At the PBEsol level, monoclinic CdMgZn<sub>2</sub>O<sub>4</sub> (space group Pm) shows a cell volume per atom of 12.9 A^3/atom.

At the PBE level, hexagonal cadmium(II) telluride (10-10) (4.0 Å thin film) shows a mean distance to the closest neighbouring atom of 2.798 Å, a slab thickness d between the centres of the outermost atoms of 2.092 Å and a closest atom–atom distance of 2.798 Å.